monoclinic ordered SnS₀.₇₅Te₀.₂₅ (space group C2/c, monoclinic) / vdW-DF-cx (remark: doubtful: it includes the strain energy of another functional's geometry) / formation energy -0.5 eV/atom
rhombohedral Pb₂CaB₆O₁₂ (space group R3̄, rhombohedral) / r²SCAN+rVV10 / hole mass (harmonic mean over directions) 1.480 m_e
monoclinic Mg₈Cu₅AuGe₂ (space group C2/m, monoclinic), at 8 GPa / DFT-PBEsol / density of states within about 0.4 eV of the Fermi level 0.268 states/eV per atom
trigonal zinc hexafluorogermanate (space group P3̄1c, trigonal) / SevenNet-0 (machine-learned potential) / shear modulus (Hill average) 28.91 GPa / Young's modulus (Hill average) 69.19 GPa / elastic constant C11 64.15 GPa / elastic constant C12 14.01 GPa / elastic constant C13 23.54 GPa / elastic constant C33 104.3 GPa